Calculated properties

Pd2Si3 (P-4c2) by PET-OMat-S (machine-learned potential) (remark: without LO-TO splitting) -> highest phonon wavenumber at q = 0 (without LO–TO splitting) 381 1/cm
Ag-Zn compound AgZn5 (Cmmm), -2.25% [010] uniaxial strain, lateral dimensions fixed by r²SCAN+rVV10 -> mean density of states in a window of roughly ±0.2 eV centred on EF 0.271 states/eV per atom, strain energy 3.707 meV per atom, σ_uniaxial (tensile > 0) -3.636 GPa
CaLa2Ag6 (P6/mmm), -2.4% uniaxial strain along [11-20], other dimensions held by r²SCAN+SOC -> mean density of states in a window of roughly ±0.2 eV centred on EF 0.689 states/eV per atom
NbScSrBaO6 (R3) by GGA-PBEsol (remark: doubtful: two programs disagree under PBEsol) -> average electron effective mass 0.68 m_e
Mo-Cu compound MoCu2 (I4/mmm) by LDA -> mean density of states in a window of roughly ±0.2 eV centred on EF 0.645 states/eV per atom, mean magnitude of the group velocity on the Fermi surface 5.268 10⁵ m/s
LiCdBN2 (I-4m2) by AM05+U -> elastic constant C13 67.50 GPa, elastic constant C33 146.7 GPa, elastic constant C44 10.27 GPa, νH 0.385, longitudinal wave speed cL in a polycrystal 5.445 km/s, polycrystalline transverse sound velocity 2.356 km/s
Au2SrGeO4 (I222), -1% [010] uniaxial strain by revPBE0 -> calculated minimum vertical band gap 2.907 eV
Ti2MnIr2PdAl2 (P-4m2) by r²SCAN -> mean density of states in a window of roughly ±0.2 eV centred on EF 0.292 states/eV per atom
C6H14N2Te10 (P-1) by HSE06+D3(BJ) -> calculated minimum vertical band gap 1.562 eV
barium yttrium iron oxide (BaY2FeO6) (R-3) by rSCAN -> mean density of states in a window of roughly ±0.2 eV centred on EF 0.467 states/eV per atom, spin polarization P close to the Fermi level 100 %, maximum local spin moment 3.521 Bohr magnetons
cobalt nickel silicide (Co2Ni3Si10) (Immm), (001)-plane biaxial strain: +2.4%, cell clamped out of plane by r²SCAN -> mean density of states in a window of roughly ±0.4 eV centred on EF 0.174 states/eV per atom, strain energy 18.45 meV per atom, average in-plane stress (tensile positive) 9.220 GPa
Ta-Pd compound Ta4Pd (Fmmm) by EAM (force field) (remark: doubtful: it relaxed to a cell whose proportions differ from the given one's by over 8%) -> G_VRH 55.38 GPa, Hill-averaged Young's modulus 150.6 GPa, νH 0.360, longitudinal wave speed cL in a polycrystal 4.031 km/s, polycrystalline transverse sound velocity 1.886 km/s, Debye temperature from elastic constants 242.5 K